Formula, Symmetry, Functional, Remark, Enthalpy of mixing ΔH_mix from the Fm-3m end members Sc2IrCu and Sc2IrAg [meV per atom]
Sc6Ir3Cu2Ag, Immm, LDA, doubtful: it includes the strain energy of another functional's geometry, 1.113